compound; symmetry; system; functional; DOS near EF (about ±0.2 eV) [states/eV per atom]
Au1 Ti2(001) surface; I4/mmm, #139; thickness t = 16.7 Å; GGA-PBEsol; 1.208